Computed values

crystal  symmetry  case  functional  remark  result
(010)-oriented orthorhombic ordered NiGe0.5Si0.5 surface  Pmn2_1, No. 31  10.7 Å thick  DFT-PBE  -  near-Fermi-level density of states (DOS, window half-width ≈ 0.2 eV) 0.438 states/eV per atom
hexagonal TiAl intermetallic  P-6m2, No. 187  (11-20) slab, 5.8 Å thick  DFT (LDA)  -  near-Fermi-level density of states (DOS, window half-width ≈ 0.2 eV) 0.775 states/eV per atom
cubic Li4Cl3F  Pm-3m, No. 221  -  PBEsol+D3  doubtful: it includes the strain energy of another functional's geometry  formation energy referenced to the Fm-3m phases of LiF and LiCl 121.0 meV per atom
SiO2  Pna21  neutral O vacancy (site 1 of 2), 24-atom cell, O-rich  PBE+D3  doubtful: it includes the strain energy of another functional's geometry  energy of formation 5.1 eV
CaHfIrZn  F-43m  -  DFT-PBEsol  -  a-axis lattice constant 6.641 angstrom; density ρ 10.80 g cm⁻³; average nearest-neighbor distance 2.876 angstrom; minimum interatomic distance 2.876 angstrom
(10-10)-oriented B8 MgTe surface  -  11.0 Å thick  AM05  -  surface energy per unit area 0.5 J m⁻²
hexagonal tantalum niobium nitride (Ta5NbN6)  P-6, No. 174  -  DFT-PBE  -  near-Fermi-level density of states (DOS, window half-width ≈ 0.4 eV) 0.108 states/eV per atom
monoclinic ordered Zr0.5Ti0.5SSe  Pm, No. 6  two-dimensional structure, number of layers: 1  DFT (r2SCAN)  doubtful  electron affinity (EA) 5.5 eV